## tetragonal InGa<sub>2</sub>N<sub>3</sub> in I-4m2, #119, uniaxial strain ε = +1% along [001]
GW (G0W0 from PBE) results
computed minimum direct band gap: 1.409 eV

## In3Ga2AlP6 in P3m1
HSE06 results
computed minimum direct band gap: 1.403 eV

## orthorhombic ordered Sn<sub>0.5</sub>Ge<sub>0.5</sub>Se<sub>0.5</sub>Te<sub>0.5</sub> in Pmn2<sub>1</sub>, #31, biaxial ε<sub>∥</sub> = +3%, (010) plane
GLLB-SC results
computed minimum direct band gap: 1.174 eV

## monoclinic GaB<sub>5</sub>N<sub>3</sub>Sb<sub>3</sub> in C2, #5, at 3 GPa
HSE06@PBE results
computed minimum direct band gap: 0.858 eV

## rhombohedral InAlO<sub>3</sub> in R32, #155
HSE03 results
computed minimum direct band gap: 4.329 eV

## monoclinic ordered Sn<sub>0.2</sub>Si<sub>0.8</sub> in Cm, #8
HSE06@PBE results
computed minimum direct band gap: 1.047 eV

## tetragonal Ba<sub>3</sub>ZrTi<sub>2</sub>O<sub>9</sub> in P4/mmm, #123
WC results
computed minimum direct band gap: 1.942 eV

## hexagonal Y<sub>3</sub>CF<sub>5</sub> in P-62m, #189, at 4 GPa
WC results
computed minimum direct band gap: 1.097 eV